First-principles data

1. MgZnO2 (space group R3m), +1.2% biaxial strain in the (0001) plane: revPBE+D3 strain energy 2.419 meV per atom, average in-plane stress (σ_xx + σ_yy)/2 (tensile > 0) 2.664 GPa
2. rhombohedral BaTiO3 (space group R3m), -3% uniaxial strain along [0001]: DFT-PBEsol strain energy 9.546 meV per atom, uniaxial stress (+ tensile, − compressive) -8.110 GPa
3. C1 N2 Ti3 (space group P-3m1, no. 164), +1.5% (11-20) biaxial strain: DFT-PBE strain energy 7.578 meV per atom, average in-plane stress (σ_xx + σ_yy)/2 (tensile > 0) 8.114 GPa
4. Ge1 N4 Si2 (space group Pm, no. 6), +3% axial strain in the [010] direction: GFN1-xTB (tight binding) strain energy 9.494 meV per atom, uniaxial stress (+ tensile, − compressive) 8.511 GPa
5. Si1 Ti1 (space group Cmmm, no. 65), +3% (001) biaxial strain: DFT (LDA) (remark: doubtful) strain energy 14.71 meV per atom
6. Al1 Mn8 Nb3 (space group P3m1, no. 156), -2% (0001) biaxial strain: PET-OMat-S (machine-learned potential) strain energy 9.979 meV per atom, average in-plane stress (σ_xx + σ_yy)/2 (tensile > 0) -6.506 GPa
7. Ga9 In2 N12 Y1 (space group P1, no. 1), +3% (010) biaxial strain: GFN1-xTB (tight binding) strain energy 12.06 meV per atom, average in-plane stress (σ_xx + σ_yy)/2 (tensile > 0) 4.696 GPa
8. TiPt2NiSi4 (space group Pm), +0.75% uniaxial strain along [010]: MACE-MPA-0 (machine-learned potential) strain energy 0.173 meV per atom, uniaxial stress (+ tensile, − compressive) 0.505 GPa
9. CuPt-ordered GaP0.5As0.5 (space group R3m, no. 160), +3% axial strain in the [0001] direction: GFN1-xTB (tight binding) strain energy 6.729 meV per atom, uniaxial stress (+ tensile, − compressive) 3.071 GPa
10. Cd1 Mg1 O6 Sn2 (space group R3, no. 146), +3.6% [11-20]/[0001] shear strain: MACE-MPA-0 (machine-learned potential) strain energy 2.130 meV per atom, shear stress σ_s 1.509 GPa
11. Co1 Ir2 Ni5 Si8 (space group Pm, no. 6), [010] axis strained by +2%, remaining dimensions unchanged: MACE-MPA-0 (machine-learned potential) strain energy 2.687 meV per atom, uniaxial stress (+ tensile, − compressive) 3.354 GPa
12. ordered Na0.5Li0.5C (space group Imm2, no. 44), +3% (010) biaxial strain: DFT-PBE strain energy 2.674 meV per atom, average in-plane stress (σ_xx + σ_yy)/2 (tensile > 0) 1.270 GPa